monoclinic Zn2Mg3Ba (C2/m) | DFT-r2SCAN | λ_dip (reflectance): 500 nm | reflectivity at the bottom of the spectral dip: 64 %
Sb2Se (Cmm2) | r²SCAN+rVV10 | ratio of absorption cross-section to particle volume for a small sphere suspended in water at wavelengths of 400 to 700 nm: 11 μm²/μm³ | ratio of absorption cross-section to particle volume for a small sphere suspended in water at wavelengths of 700 to 1350 nm: 4.7 μm²/μm³
monoclinic W2NaK3O8 (C2/c) | r²SCAN shifted to the HSE06 gap | photon energy at which the direct absorption coefficient reaches 1 μm⁻¹: 6.63 eV | calculated absorption edge offset above E_g: 0.08 eV | photon energy at which the direct absorption coefficient reaches 10 μm⁻¹: 6.73 eV | 589 nm absorption coefficient due to k-conserving transitions: 0.00 per μm | ideal PCE at 0.5 μm absorber thickness (direct transitions only): 0.0 %
tetragonal Pt2FeMo (I4/mmm) | DFT-r2SCAN | average volume of molybdenum atoms by Bader partitioning: 13.2 Å³ | average volume of iron atoms by Bader partitioning: 10.3 Å³ | average volume of platinum atoms by Bader partitioning: 17.3 Å³
tetragonal Pt8Ir (I4/mmm) | DFT-r2SCAN | ΔH_f: 0.04 eV/atom
tetragonal Zn5ScCa4 (P4/mmm) | DFT-r2SCAN | spectral extent of optical hyperbolicity: 0.00 eV | mean imaginary part of the interband dielectric function from 800 to 2500 nm: 20
Sr2Rh3Zn (R-3m) | DFT-r2SCAN | ΔH_f: -0.36 eV/atom
monoclinic Cu2CeBa2S5 (C2/m) | DFT-r2SCAN | Pugh's ductility index (B/G): 1.77 | speed of longitudinal sound waves: 4.39 km/s | sound velocity v_T (shear mode): 2.49 km/s | average sound velocity: 2.77 km/s | Debye characteristic temperature: 287 K | minimum lattice thermal conductivity κ_min: 0.63 W/m-K
orthorhombic GaCuLa2 (Pmmn) | DFT-r2SCAN | worst-axis ρ_0λ: 32.9 ×10⁻¹⁶ Ω m²
tetragonal BiAg2SrSb (P4/nmm) | r²SCAN+rVV10 | strontium electric field gradient (V_zz): 2.35 ×10²¹ V/m² | electric field gradient asymmetry η at the strontium nucleus: 0.00 | magnitude of the Sr quadrupole coupling constant: 17.3 MHz | highest pure quadrupole resonance frequency of strontium: 2.88 MHz | bismuth electric field gradient (V_zz): -47.7 ×10²¹ V/m² | electric field gradient asymmetry η at the bismuth nucleus: 0.00
Hf3FePd12 (P4/mmm) | DFT-r2SCAN | ΔH_f: -0.71 eV/atom
tetragonal BaK2SiTe4 (I-42m) | r²SCAN+rVV10 | conduction-band effective mass: 0.40 m_e